First-principles data

With VASP (PBE), we obtain for Rh/Rh(100) at 520 K and 0.05 ML/s a terrace diffusion barrier Ed of 0.800 eV, a step-down diffusion barrier of 1.03 eV, a common logarithm of the number of islands per square centimeter of 12.43, an uncoated seed fraction at a nominal thickness of 1 ML of 31.3 % and a fraction of atoms that exchange places with seed atoms of 0.0 %. With VASP (PBE), we obtain for Pd/Pd(100) at 380 K and 0.2 ML/s a terrace diffusion barrier Ed of 0.737 eV, a step-down diffusion barrier of 0.901 eV, a common logarithm of the number of islands per square centimeter of 12.97, an uncoated seed fraction at a nominal thickness of 1 ML of 29.8 % and a fraction of atoms that exchange places with seed atoms of 0.0 %.